{"compound": "W2Mo2S5Se3", "space_group": "Pm", "system": "neutral Se_Mo (next to 5 S and 1 Se), 24-atom supercell, referenced to the pure elements", "method": "DFT (LDA)", "remark": "doubtful: it includes the strain energy of another functional's geometry", "defect formation energy [eV]": 6.4}
{"compound": "Fe12SnPbBi2", "space_group": "P-6m2", "method": "DFT (PBEsol)", "density [g/cm³]": 10.26, "mean distance to the nearest neighbour [Å]": 2.513, "lattice constant a [Å]": 5.581, "lattice constant c [Å]": 8.489, "mean distance from Sn to its 12 nearest neighbours [Å]": 2.788, "mean distance from Pb to its 12 nearest neighbours [Å]": 2.805}
{"compound": "Ga3Al2AsSb4", "space_group": "Imm2", "method": "PET-OMAD-S (machine-learned potential)", "energy of formation [eV/atom]": -0.2}
{"compound": "WReS4", "space_group": "Cm", "system": "two-dimensional crystal, layer number N = 1", "method": "r2SCAN+rVV10", "density of states within about 0.2 eV of the Fermi level [states/eV per atom]": 0.462}
{"compound": "LiSc2Ga2", "space_group": "P4/mbm", "system": "Hf_Sc, 1 of 12 replaced", "method": "rev-vdW-DF2", "density of states within about 0.4 eV of the Fermi level [states/eV per atom]": 0.733}
{"compound": "Ti2W3", "space_group": "C2/m", "system": "(100) surface, 12.9 Å film", "method": "DFT (PBE)", "remark": "doubtful: it includes the strain energy of another functional's geometry", "surface energy [J/m2]": 3.4}
{"compound": "CsCl-type ZrRu", "system": "neutral Zr_Ru, 32-atom supercell, Zr-rich conditions", "method": "PET-OMat-S (machine-learned potential)", "defect formation energy [eV]": 1.2}
{"compound": "TiMoS2Se2", "space_group": "P3m1", "method": "DFT (LDA)", "density of states within about 0.4 eV of the Fermi level [states/eV per atom]": 0.309}
{"compound": "Hf3TiO8", "space_group": "Fmm2", "method": "DFT (PBEsol)", "volume [Å³/atom]": 11}
{"compound": "PdSn", "space_group": "Pnma", "system": "(100) surface, 9.1 Å film", "method": "rev-vdW-DF2", "remark": "doubtful: it includes the strain energy of another functional's geometry", "surface energy [J/m2]": 1.3}
{"compound": "Au3In", "space_group": "Pmmn", "system": "(100) surface, 9.6 Å film", "method": "PBE+D3(BJ)", "calculated band gap [eV]": 0.0}
{"compound": "SnSi2Ge3", "space_group": "P3m1", "system": "neutral Ge_Sn, 24-atom host supercell", "method": "DFT (PBEsol)", "remark": "doubtful", "density of states within about 0.4 eV of the Fermi level [states/eV per atom]": 0.058}